Simulation summary

At the r2SCAN+rVV10 level, tricarbonyl(1,3-cyclohexadiene)ruthenium adsorbed on amorphous Al2O3 with 7.2 OH/nm² (A = 1.11 nm² per cell) (remark: one patch of a glass that a learned potential made; the slab has a lower form) shows a d_min(O_molecule–Al_surface) of 2.29 Å and a net Bader charge of the adsorbed molecule of -0.02 e.